DFT-LDA predicts that VO2(R) has a net magnetization of 0.30 Bohr magnetons per atom.
GGA-PBEsol predicts that the Mn-Fe-Co-Ni compound MnFe2Co2Ni7 [Amm2] (-3.6% (001) biaxial strain, out-of-plane dimension fixed) has a net magnetization of 1.24 Bohr magnetons per atom.